DFT results

compound & space group & system & method & remark & formation energy in the +3 charge state with the Fermi level at the valence band maximum [eV] & formation energy in the -3 charge state with the Fermi level at the valence band maximum [eV] \\
\hline
YAl3N4 & Cm & Pt on Y's site, an ordered alloy, in the growth that favours it most, with chemical potentials relative to the elements of -0.45 eV for Pt and -2.89 eV for Y & r2SCAN with HSE06 band edges & the host itself is unstable; the chemical potentials are unsure; an unsure finite-size correction; not checked against measurements & 0.58 & 11.89 \\